With DFT (r2SCAN), we obtain for a neutral vacancy on the Sn sublattice (site 1 of 3) in Sn₃GeSi₁₀ in R3m (simulation box of 42 atoms) a theoretical HOMO-LUMO energy gap ΔE_HL of 0.000 eV.
Calculations on a neutral Ga vacancy (site 1 of 2) in Zn3Ga2Se6 in R3 (44-atom cell, from the pure elements) with DFT (PBEsol) yield a defect formation enthalpy ΔH_f of 4.1 eV.
Calculations on a neutral vacancy on the Ni sublattice (6-fold site) in LaNi₃Cu in Imma (relative to the pure elements, supercell of 30 atoms) with MS-PBEl (remark: doubtful: it includes the strain energy of another functional's geometry) yield a defect formation enthalpy ΔH_f of 0.9 eV.
Calculations on a substitutional Br impurity at the Cl site in gadolinium oxide chloride in P4/nmm (1 out of 8) with DFT (PBEsol) yield a substitution energy of 0.5 eV.